Formula & Case & Functional & Lowest Wiberg bond order from Sc to the ligand's carboxyl O & Highest Wiberg bond order from Sc to the ligand's carboxyl O & Lowest Wiberg bond order from Sc to water & Highest Wiberg bond order from Sc to water \\
\hline
[Sc(C3H3O4)(H2O)5]²⁺(aq) & pentagonal bipyramidal, singlet, ligand bound by 2 carboxyl O, protonated at carboxyl O; ligand, in any protonation state: malonate & ωB97M-V/SMD//B3LYP-D4 with no outer waters & 0.34 & 0.35 & 0.36 & 0.37 \\